Calculated properties

With transition-state theory on optB88-vdW//r2SCAN+rVV10, we obtain for the reaction [CH3O3S]* + Ru(tmm)(CO)3 → [CH3O3S]Ru(tmm)(CO)2* + CO (Ru(tmm)(CO)3 = tricarbonyl(trimethylenemethane)ruthenium) at a full inhibitor layer of methanesulfonic acid (bound by MeSO3H + OH* → CH3SO3* + H2O; 0.7 per nm²) on methylated a-SiO2 (SiOCH model) with 2.8 Si-CH3 and 1.4 OH per nm² (10 Pa gas pressure, 1.45 nm² cell) (remark: not checked against measurements; an unconfirmed saddle; one patch of a glass that a learned potential made; the slab may have a lower form; with estimated vibrations) a base-10 logarithm of the per-site net rate in s⁻¹ at 150 °C, assuming no competing reactions of -15.8, a base-10 logarithm of the per-site net rate in s⁻¹ at 250 °C, assuming no competing reactions of -12.9 and a base-10 logarithm of the per-site net rate in s⁻¹ at 350 °C, assuming no competing reactions of -10.9.

With transition-state theory on optB88-vdW//r2SCAN+rVV10, we obtain for the reaction HfCl4 → HfCl3* + Cl* (opening one of the surface's Si-N bonds) on a-Si3N4 surface at coverages of 4.3 nm⁻² for F and 4.3 nm⁻² for NH (10 Pa gas pressure, 1.16 nm² cell) (remark: r2SCAN+rVV10 missed its lab check on sticking probabilities; its edge-sharing tetrahedra may be unusually reactive; one patch of a glass that a learned potential made; the product can fall back, so it assumes a further step that takes 1 s; the saddle covers only part of the step; the slab has a lower form; with estimated vibrations) a base-10 logarithm of the per-site net rate in s⁻¹ at 150 °C, assuming no competing reactions of -8.5, a base-10 logarithm of the per-site net rate in s⁻¹ at 250 °C, assuming no competing reactions of -9.6, a base-10 logarithm of the per-site net rate in s⁻¹ at 350 °C, assuming no competing reactions of -10.3 and a base-10 logarithm of the per-site net rate in s⁻¹ at 450 °C, assuming no competing reactions of -10.8.